Simulation summary

* intermetallic BaCaSn (space group Pnma): QSGW with the vertex bandgap E<sub>g</sub> (QSGW + vertex) 0.73 eV, minimum direct band gap from QSGW with vertex corrections 0.76 eV
* Sc<sub>2</sub>TiSb<sub>2</sub>S<sub>8</sub> (space group C2/m): QSGW with the vertex bandgap E<sub>g</sub> (QSGW + vertex) 1.50 eV, minimum direct band gap from QSGW with vertex corrections 1.64 eV
* CHF<sub>3</sub> (space group R3m): QSGW with the vertex bandgap E<sub>g</sub> (QSGW + vertex) 15.34 eV, minimum direct band gap from QSGW with vertex corrections 16.02 eV
* KMgSb (space group P4/nmm): QSGW with the vertex bandgap E<sub>g</sub> (QSGW + vertex) 2.45 eV, minimum direct band gap from QSGW with vertex corrections 2.47 eV